DFT results

- Ga$_2$CaP$_2$ in #194, (11$\bar{2}$0) facet, d$_{slab}$ = 5.8 Å: PBE mean nearest-neighbour distance 2.436 Å, geometric slab thickness excluding atomic radii 4.065 Å, closest atom–atom distance 2.277 Å
- L12 Fe3Ga in Pm-3m, (111) surface, 6.2 Å film: PBEsol mean nearest-neighbour distance 2.486 Å, geometric slab thickness excluding atomic radii 4.571 Å, closest atom–atom distance 2.468 Å
- BiSbSe$_2$Te in #160, sheet, 1-layer: PBE+D3(BJ) mean nearest-neighbour distance 2.899 Å, z$_{max}$ − z$_{min}$ of the atomic positions 7.255 Å, lattice parameter a 4.142 Å
- hexagonal sodium antimonide, (10$\bar{1}$0) facet, d$_{slab}$ = 9.2 Å: PBEsol mean nearest-neighbour distance 2.957 Å, geometric slab thickness excluding atomic radii 7.548 Å, closest atom–atom distance 2.862 Å
- Ti$_2$Hf in #12, (010) facet, d$_{slab}$ = 9.2 Å: PBE mean nearest-neighbour distance 2.814 Å, geometric slab thickness excluding atomic radii 7.453 Å, closest atom–atom distance 2.717 Å
- InSbSeTe$_2$ in #160, sheet, 3L: PBE+D3(BJ) mean nearest-neighbour distance 2.931 Å, z$_{max}$ − z$_{min}$ of the atomic positions 26.05 Å, mean interlayer spacing ⟨d⟩ 9.630 Å
- SnGe2SeTe2 in P3m1, (11-20) surface, 4.2 Å film: PBEsol mean nearest-neighbour distance 2.684 Å, geometric slab thickness excluding atomic radii 2.268 Å, closest atom–atom distance 2.541 Å
- R-niobium(V) oxide, (110) facet, d$_{slab}$ = 11.0 Å: r2SCAN mean nearest-neighbour distance 1.840 Å, geometric slab thickness excluding atomic radii 9.545 Å, closest atom–atom distance 1.777 Å
- C54 TiGe2 in Fddd, (100) surface, 5.0 Å film: PBEsol mean nearest-neighbour distance 2.505 Å, geometric slab thickness excluding atomic radii 3.425 Å, closest atom–atom distance 2.460 Å
- Nb$_2$ZrHf$_2$S$_{10}$ in #8, sheet, 1-layer: PBE+D3(BJ) mean nearest-neighbour distance 2.506 Å, z$_{max}$ − z$_{min}$ of the atomic positions 3.125 Å, lattice parameter a 3.506 Å, b 30.41 Å
- ordered In$_{0.5}$Ga$_{0.5}$As in #156, (11$\bar{2}$0) facet, d$_{slab}$ = 10.4 Å: r2SCAN mean nearest-neighbour distance 2.503 Å, geometric slab thickness excluding atomic radii 9.143 Å, closest atom–atom distance 2.388 Å
- L12 Cu$_3$Pd in #221, (111) facet, d$_{slab}$ = 8.4 Å: PBEsol mean nearest-neighbour distance 2.551 Å, geometric slab thickness excluding atomic radii 6.351 Å, closest atom–atom distance 2.536 Å
- ordered Ta$_{0.2}$Nb$_{0.8}$N in #87, (001) facet, d$_{slab}$ = 8.7 Å: PBEsol mean nearest-neighbour distance 2.135 Å, geometric slab thickness excluding atomic radii 6.931 Å, closest atom–atom distance 2.039 Å
- GeS (germanium monosulfide) in #160, (11$\bar{2}$0) facet, d$_{slab}$ = 7.5 Å: PBEsol mean nearest-neighbour distance 2.437 Å, geometric slab thickness excluding atomic radii 5.626 Å, closest atom–atom distance 2.409 Å
- GaTaO$_4$ (gallium tantalate) in #141, (110) facet, d$_{slab}$ = 9.1 Å: PBEsol mean nearest-neighbour distance 1.866 Å, geometric slab thickness excluding atomic radii 8.798 Å, closest atom–atom distance 1.798 Å
- BaZnO$_2$ (barium zincate) in #152, (10$\bar{1}$0) facet, d$_{slab}$ = 11.9 Å: PBEsol mean nearest-neighbour distance 2.075 Å, geometric slab thickness excluding atomic radii 11.09 Å, closest atom–atom distance 1.840 Å